First-principles data

Compound & Case & Functional & Remark & Result \\
\hline
Si2H6 on Si-terminated tetragonal MoSi2(112) in the presence of preadsorbed molybdenum (19.4 × 10¹⁴ atoms/cm²) & slab cell with a surface area of 1.24 nm² & rev-vdW-DF2 & the surface itself rearranges; the layer rearranges into a lower form than its reference; an adsorbed state may be short-lived; it may split as it lands & shortest bond from adsorbate Si to surface Mo 2.60 Å; shortest bond from adsorbate H to surface Mo 1.81 Å; longest Si-H bond length within the adsorbate 1.86 Å; Si-Si bond length within the adsorbate 2.35 Å \\
SiH2(ads) on clean Mo(110) & undissociated, 0.89 molecules/nm² & RPBE & at best metastable, as a reacted form is lower in r2SCAN+rVV10 & shortest bond from adsorbate Si to surface Mo 2.49 Å \\
SiH3SiHSiH3(ads) on Mo3Si(110) with Si termination & - & rev-vdW-DF2 & an adsorbate has partly split & shortest bond from adsorbate Si to surface Mo 2.52 Å; shortest bond from adsorbate Si to surface Si 2.31 Å; shortest bond from adsorbate H to surface Mo 1.83 Å; longest Si-H bond length within the adsorbate 1.69 Å; longest Si-Si bond length within the adsorbate 2.70 Å \\
SiH3(NMe2) adsorbed on bare β-Mo2N(001) & undissociated, 0.69 molecules/nm² & rev-vdW-DF2 & partly dissociated, with a bond stretched by over 18%; the surface is metastable, as it has a lower form; at best metastable, as a reacted form is lower in r2SCAN+rVV10 & shortest bond from adsorbate Si to surface Mo 2.50 Å \\
SiHCl2 adsorbed on Si-terminated Mo5Si3(110) & - & rev-vdW-DF2 & - & shortest bond from adsorbate Si to surface Mo 2.43 Å; shortest bond from adsorbate H to surface Mo 1.82 Å; Cl-Si bond length within the adsorbate 2.09 Å; Si-H bond length within the adsorbate 1.65 Å \\